CaZnPb2As4 (I-4) / PET-OMat-S (machine-learned potential) / bulk modulus 40 GPa
YSc3C2 (R-3m) / HSE / bulk modulus 84 GPa
ordered Hf0.5Ti0.5GeO4 (Cmm2) / r²SCAN / bulk modulus 237 GPa
ordered LiBeP0.5Sb0.5 (P4mm) / GGA-PBEsol / bulk modulus 53 GPa